Calculations on ZrTiSe4 in C2/m, No. 12 with rev-vdW-DF2 yield a density of states within about 0.2 eV of the Fermi energy of 0.194 states/eV per atom.
Calculations on CrRu3 in Imm2, No. 44 with HISS yield a density of states within about 0.2 eV of the Fermi energy of 0.776 states/eV per atom and an avg. Fermi velocity vF of 5.123 10⁵ m/s.
Calculations on Sc5Sb4S(100) surface in I4/mmm, No. 139 (6.0 Å thick film) with r2SCAN meta-GGA yield a density of states within about 0.2 eV of the Fermi energy of 0.578 states/eV per atom.
Calculations on Ta4Ru5Zn in P4/mmm, No. 123 with HSE06 hybrid DFT (remark: doubtful) yield a density of states within about 0.2 eV of the Fermi energy of 0.609 states/eV per atom.
With HSE06 hybrid DFT, we obtain for ScPd(110) surface in Cmcm, No. 63 (9.4 Å thick film) a density of states within about 0.2 eV of the Fermi energy of 0.631 states/eV per atom.
With GGA-PBEsol, we obtain for V2RhC(11-20) surface in P63/mmc, No. 194 (5.7 Å thick film) a density of states within about 0.2 eV of the Fermi energy of 1.038 states/eV per atom.
Calculations on Ti2Ru3Ni2Al3(110) surface in C2/m, No. 12 (8.0 Å thick film) with HSE06 hybrid DFT yield a density of states within about 0.2 eV of the Fermi energy of 0.382 states/eV per atom.
With DFT-LDA, we obtain for the (001) surface of NiSb2 in Pa-3 (12.4 Å film) a density of states within about 0.2 eV of the Fermi energy of 0.424 states/eV per atom.
Calculations on ZnAl in P4/nmm, No. 129 with GGA-PBEsol (remark: doubtful) yield a density of states within about 0.2 eV of the Fermi energy of 0.328 states/eV per atom and an avg. Fermi velocity vF of 10.89 10⁵ m/s.
With GGA-PBEsol, we obtain for NaRhF6 in Fm-3m, No. 225 a density of states within about 0.2 eV of the Fermi energy of 0.936 states/eV per atom, a spin polarisation of the electronic states near the Fermi level of -100 %, a Voigt–Reuss–Hill shear modulus of 7.13 GPa, a Hill-averaged Young's modulus of 19.14 GPa, a c11 of 49.17 GPa and a c12 of 5.95 GPa.
Calculations on RuCuAl2 in Fm-3m, No. 225 with rev-vdW-DF2 yield a density of states within about 0.2 eV of the Fermi energy of 0.399 states/eV per atom and an avg. Fermi velocity vF of 6.908 10⁵ m/s.
Calculations on VCu2 in I4/mmm with WC yield a density of states within about 0.2 eV of the Fermi energy of 0.855 states/eV per atom and an avg. Fermi velocity vF of 3.966 10⁵ m/s.